Computed values

Crystal, Symmetry, System, Method, Remark, Result
(11-20)-oriented Au₃Zn surface, "P-6m2, hexagonal", 5.8 Å film, r2SCAN, -, calculated energy band gap 0.00 eV
(11-20)-oriented NiAgCu₂Al₆ surface, "P3m1, trigonal", 6.2 Å film, r2SCAN+rVV10, -, calculated energy band gap 0.00 eV
(001)-oriented ZrPtGe surface, "Pnma, orthorhombic", 15.3 Å film, mBEEF, doubtful: it includes the strain energy of another functional's geometry, specific surface energy 2.20 J/m²
Ti₆N, "C2/m, monoclinic", -, r2SCAN, -, lattice parameter along the a axis 5.114 angstrom; unit cell dimension b 8.861 angstrom; c-axis lattice parameter 4.752 angstrom
(11-20)-oriented ordered AlP₀.₅Sb₀.₅ surface, "R3m, rhombohedral", 8.2 Å film, LDA, -, ionization potential (IP) 5.31 eV
(101)-oriented Sc₄Co surface, "I4/m, tetragonal", 5.9 Å film, LDA, -, calculated energy band gap 0.00 eV
Cr₈Co, "I4/mmm, tetragonal", -, r2SCAN, -, heat of formation 0.29 eV atom⁻¹
Au3Ag3In2, P3m1, -, PBEsol, -, lattice parameter along the a axis 2.950 angstrom; c-axis lattice parameter 19.78 angstrom; mass per unit volume 12.74 g/cm^3; average nearest-neighbor distance 2.885 angstrom; minimum nearest-neighbour distance 2.848 angstrom
(010)-oriented RuIrCo₄ surface, "Amm2, orthorhombic", 6.5 Å film, LDA, -, average DOS within approximately ±0.2 eV of the Fermi level 1.481 states/eV per atom; spin polarization ratio near the Fermi energy -31.29 %; highest spin moment of any atom 1.791 μ_B
InGa₂Al₂B₃P₈, "P2, monoclinic", -, PBEsol, -, heat of formation -0.21 eV atom⁻¹
CsC₂N₂I₃, "Pmmn, orthorhombic", "phosphorus substituting for nitrogen (P_N), 1 in 8", LDA, doubtful: it includes the strain energy of another functional's geometry, substitution energy 1.93 eV
ordered In₀.₈₇₅Ga₀.₁₂₅Se, "R3m, rhombohedral", "nanosheet, 2 layers", rev-vdW-DF2, doubtful, electron affinity (EA) 4.86 eV
Ba₃SrSn₂O₈, "Amm2, orthorhombic", -, HSE06, -, mixing enthalpy with respect to I4/mmm Ba₂SnO₄ and I4/mmm Sr₂SnO₄ 7.678 meV atom⁻¹
(110)-oriented Rb₂VF₂Cl₄ surface, "C2/m, monoclinic", 11.2 Å film, HSE06, -, calculated energy band gap 3.12 eV
(110)-oriented Ba₄SbBr₅ surface, "C2/m, monoclinic", 14.2 Å film, PBEsol, -, ionization potential (IP) 3.91 eV
Ca₄NiO₆, "R-3c, rhombohedral", -, PBEsol, -, heat of formation -2.47 eV atom⁻¹